## YMoO3 in Pnma
r²SCAN+U, quasi-harmonic to first order results
average linear thermal expansion coefficient at room temperature (r2SCAN+U): 7.7 10⁻⁶/K
r2SCAN+U Grüneisen parameter γ at room temperature: 1.55
isochoric thermal pressure coefficient γV at room temperature from r2SCAN with a Hubbard U correction: 4.10 MPa/K
lattice thermal expansion coefficient d(ln a)/dT at room temperature (r²SCAN+U): 0.4 10⁻⁶/K
r2SCAN+U linear CTE along b at room temperature: 4.9 10⁻⁶/K
r2SCAN+U CTE along c at room temperature: 17.8 10⁻⁶/K

## PrNiZn in P-62m
DFT (r2SCAN) results
ΔHf: -0.33 eV atom⁻¹

## ZrNbRh6(10-10) slab in P6_3/mmc
DFT (r2SCAN) results
surface energy σ: 2.50 J/m^2

## Zn4OS3 in P-43m
hybrid DFT (HSE06) results
BTE-calculated κ_latt in the direction of easiest heat flow at room temperature (DFT-HSE06): 21.01 W/mK

## Na3AgO2 in Ibam
DFT (r2SCAN) results
ΔHf: -1.16 eV atom⁻¹

## CuGaGeTe4 in I-4, temperature: 300, mass of: Te, mass: 32.1
Boltzmann equation in r²SCAN+rVV10, with Te's mass set to 32.1 results
directionally averaged κL at room temperature from the r2SCAN phonon BTE with one element's mass altered: 6.81 W/mK
phonon thermal conductivity κph in the highest-κ direction at room temperature, from the Boltzmann equation with r2SCAN and a modified mass for one element: 6.91 W/mK
κ_lat along the lowest-conductivity axis (T = 300 K, BTE, r²SCAN, mass of one atomic species changed): 6.62 W/mK
ratio of maximum to minimum directional lattice thermal conductivity at room temperature from the Boltzmann transport equation with r2SCAN and an altered atomic mass for one element: 1.04
isotopically pure average lattice thermal conductivity at room temperature (r2SCAN, BTE, one element's mass changed): 7.03 W/mK
average frequency-normalised phonon broadening at room temperature from Boltzmann transport in r2SCAN with a modified mass for one element: 1.02 %

## Cs3Au7 in Cmmm
DFT (r2SCAN) results
shear modulus of elasticity: 16 GPa
Young's modulus: 44 GPa

## Pt2Te3 in R-3m
Ziman's formula (on r²SCAN's electron-phonon coupling, with PBEsol's spin-orbit correction) results
temperature coefficient of the phonon-limited resistivity at room temperature (r2SCAN, with any spin-orbit correction): 0.348 % per K